DFT results

adsorbed CH$_2$CNHC on Co(0001)
functional: rev-vdW-DF2
closest C(ads)–Co(surf) contact: 1.84 Å
closest N(ads)–Co(surf) contact: 2.09 Å
longest intra-adsorbate C-N bond length: 1.43 Å
adsorbate N–H bond length: 1.03 Å
r(C–C) within the adsorbate: 1.42 Å
longest intra-adsorbate C-H bond length: 1.10 Å

the reaction Al(iPr-amd)I* → Al(iPr-amd)* + I* on Al/Co-terminated CoAl(110), iPr-amd: N,N'-diisopropylacetamidinate
functional: harmonic transition-state theory on RPBE//rev-vdW-DF2
log10 of the reverse rate coefficient in s⁻¹ per surface site at 300 °C, for unit coverages of the reacting species: 7.8

Cu_2 on bare wz-ZnO(10$\bar{1}$0), lowest total energy among the structures sampled, no cluster-surface reaction
functional: HSE06+D3(BJ)//r2SCAN+rVV10
remark: the same calculation in r2SCAN+rVV10 missed its lab check
cluster binding energy per atom vs. separated adatoms on the surface (positive = bound): 0.58 eV
detachment energy of one atom to an isolated adatom: 1.17 eV
average energy per atom needed to remove all atoms of the cluster from the surface to vacuum as free atoms: 2.25 eV

gas-phase negative ion formation via e⁻ + GaHFCl → GaFCl⁻ + H
functional: ωB97M-V//ωB97X-D3(BJ)
remark: not checked against measurements
thermodynamic threshold (T = 0 K): 0.28 eV